LC-ωPBE-D3(BJ)/SMD//B3LYP-D4 predicts that the hydrolytic splitting of the BF$_{2}$-OSi(OH)$_{3}$ cluster (borosilicate glass model) at its B-O linkage by H$_{3}$O⁺ in acidic aqueous solution (explicit solvation by 3 further H2O, 1 mol dm⁻³ etchant, by an associative mechanism) (remark: this method missed its lab check) has a G(product complex) − G(separated reactants) at 25 °C of 8.1 kJ mol⁻¹.

r2SCAN predicts that a near-interface C dangling bond (three C–Si back bonds) in Al$_{2}$O$_{3}$/4H-SiC(0001) after Cl addition (in the 4H-SiC, 1.1 Å away from interface 2 with Al$_{2}$O$_{3}$, C face (000$\bar{1}$)) (remark: one site in one model; the site was built around H, so may be tight; a lower structure may be missing; the passivant doesn't stay bonded at the defect; the defect moves or rebonds away from this site; its depth differs with its charge; not checked against measurements) has an E$_{bind}$ of Cl (isolated-atom reference, positive = stable against loss of the atom), same charge -1 with and without the atom of 1.25 eV, a chlorine binding energy referenced to the isolated atom (ε$_{F}$ = E$_{VBM}$ of 4H-SiC, positive if favorable) of 0.31 eV, an energy cost of removing the bound Cl as a free atom with E$_{F}$ at mid-gap of 4H-SiC of 1.31 eV and a BE w.r.t. free Cl atom (positive = bound, E$_{F}$ at 4H-SiC CB edge) of 2.61 eV.

ωB97M-V/SMD//B3LYP-D4 gives the aqueous oxidation of the Ge-Si bond of Ge(SiH3)3-SiH3 (a cluster model of SiGe) by H2O2 with HF (3 further explicit waters, etchant at 1 mol/L, its parts already together, an alternative to the lowest path found, one-step oxidation) (remark: this method missed its lab check; ωB97M-V's barriers for Ge and SiGe are far above those from measured etch rates) a maximum Gibbs energy rise from the reactants or any minimum to a later transition state at 25 °C of 124.3 kJ mol⁻¹.

r2SCAN + transition-state theory with a kT/h prefactor gives an unbroken Si–Si bond near the interface of SiO$_{2}$ with relaxed Si$_{0.5}$Ge$_{0.5}$(001) (0.7 Å into the Si0.5Ge0.5 from interface 2, total charge +1, reaction: Si-H-Si → Si-Si + H on a nearby anion) (remark: one path at one site in one model; not checked against measurements) an order of magnitude, log10(k/s⁻¹), of the forward rate with zero-point vibrational energy correction at 125 °C of -9.6 and an order of magnitude, log10(k/s⁻¹), of the forward rate with zero-point vibrational energy correction at 400 °C of -0.2.

r2SCAN + T-matrix predicts that the Si$_{\mathrm{O}}$ defect in beta-Ga$_{2}$O$_{3}$ (neutral defect, Si relaxed away from the ideal threefold O position shared by two Ga-centered tetrahedra) (remark: not checked against measurements) has a ν$_{res}$, lowest resonant scattering frequency of phonons, sharp or broad, from phase shifts of 2.9 THz.

RPBE//rev-vdW-DF2 gives the reaction Ru(CH2CHCH2)2(cod)* → Ru(cyclo[CCH2CH2CHCHCH2CH2CH])(CH2CHCH2)2* + H* on Ru(0001) precovered with 7.5 NH per nm² (1.59 nm² cell, cod: 1,5-cyclooctadiene) (remark: the layer has a lower arrangement that the search missed; it binds differently on the clean surface) an E$_{TS}$(covered) − E$_{TS}$(clean), both relative to the gas phase of 1.08 eV.

HSE06 gives the Y$_{\mathrm{Zr}}$-Ta$_{\mathrm{Zr}}$ associate in baddeleyite (ZrO$_{2}$) (lowest-energy configuration for each charge state) (remark: the supercell may bias an open shell's anisotropy; not checked against measurements) a formation energy shift per percent of tensile biaxial (001) strain, q = +1, at E$_{F}$ = E$_{V}$ of -34 meV/% and a dE_f/dε (uniaxial stress ∥ [100], tensile ε > 0, q = +1, E$_{F}$ = E$_{VBM}$) of -9 meV/%.

DD-PBE0 on HSE06 geometries gives the Mn$_{\mathrm{Ga}}$-Ca$_{\mathrm{Ga}}$ associate in GaN (charge 0, spin 3/2, about Cs symmetry, nucleus: Ga with 4 N at 1.94 to 1.97 Å, 3.14 Å from the atom with the most spin, mean of 2 alike) a ⁶⁹Ga quadrupole coupling constant of 7.60 MHz and a spin density integrated over the atom's Voronoi cell of 0.006 electrons.

r2SCAN ΔSCF on r2SCAN+rVV10 geometries gives a Ti atom (in C6H15O3Ti; bonded to 3 O, and to 3 O of the surface) of the adsorbed product of the step O-Ti(OiPr)3* + H2O → O-Ti(OH)(OiPr)2* + iPrOH (earlier: Ti(OiPr)4 binds at O-H and loses OiPr as iPrOH) on amorphous Ta2O5 with 4.7 OH per nm² (coverage 0.79 per nm²) (remark: not checked against measurements; one small patch, and a learned potential made the glass; the surface is metastable, as it has a lower form; the product may have lower forms; less sure for a transition metal in a compound) a core-level Ti 2p3/2 binding-energy shift (relative to Ti bonded to 4 O in gaseous Ti(OiPr)4) of -0.08 eV, an initial-state part of the Ti 2p3/2 shift (relative to Ti bonded to 4 O in gaseous Ti(OiPr)4) of 0.97 eV and a final-state (screening) part of the Ti 2p3/2 shift (relative to Ti bonded to 4 O in gaseous Ti(OiPr)4) of -1.05 eV.

r2SCAN ΔSCF on r2SCAN+rVV10 geometries gives a Si atom (in H2ISi; bonded to 2 H and I, and to O of the surface) of reacted SiH2I2 (split into H2ISi (on O) and I (on La)) on (0001) face of hexagonal-phase La$_{2}$O$_{3}$ after hydroxylation, with OH at an areal density of 10.0 nm⁻² (surface concentration Γ = 0.83 nm⁻²) (remark: its lab check passed, but had no case like this; one of several forms of this termination; the surface is metastable, as it has a lower form; other products may be lower; a little less sure, as it converged slowly) a Si 2p3/2 BE (vs. E$_{vac}$ of the adsorbate-free surface, one-point calibration to experiment) of 104.97 eV.

ωB97M-V/C-PCM//B3LYP-D4 predicts that the aqueous cleavage of the Zn-O bond of Zn(OH)(H2O)2-OZn(OH)(H2O)2 (a cluster model of an oxide of In, Ga, Zn or Sn, such as IGZO or ITO) by H3PO4 (3 further explicit waters, etchant at 1 mol/L, a path on which the metal first binds the new group) (remark: this method missed its lab check; the change with temperature is unreliable; the metal has fewer neighbors than in many solids, so may react far more easily than its film; the metal may hold too few waters; ωB97M-V's barriers on metals are below measured ones; forms with a further bridge, which can be much lower, were left out) has a log10 of the pseudo-first-order Eyring rate constant per bond in s⁻¹ at 80 °C and 1 mol/L etchant of 8.4 and a log10 of the pseudo-first-order Eyring rate constant per bond in s⁻¹ at 160 °C and 1 mol/L etchant of 9.3.

HSE06 predicts that the Zn$_{\mathrm{Y}}$ defect in cubic Y$_{2}$O$_{3}$ in No. 206 (charge 0, spin 1/2, on the Y site with 6 O at a mean 2.28 Å, about C1 symmetry, nucleus: Y with 6 O at 2.23 to 2.37 Å, 2.37 Å from the atom with the most spin) (remark: a lower, rearranged state exists; the isotropic part lacks core polarization) has a ⁸⁹Y isotropic hyperfine coupling constant of 5.17 MHz and an axial component b of the ⁸⁹Y hyperfine tensor (where A∥ = a + 2b) of 0.20 MHz.